First-principles data

| compound | space group | system | theory | result |
|---|---|---|---|---|
| Sn5PbTe6 | #12 | - | PBEsol | computed band gap 0.00 eV |
| Sn2GeS2Se4 | - | atomically thin sheet | HSE06 | ionization energy 6.48 eV |
| ordered In0.5Al0.5Cl3 | #5 | atomically thin sheet, 3 layers | r²SCAN+D3(BJ) | computed smallest direct gap 4.591 eV |
| NaBa3SbO6 | R-3c | - | HSE06 | computed widest gap near the Fermi level 4.688 eV; computed gap between filled and empty levels 4.688 eV |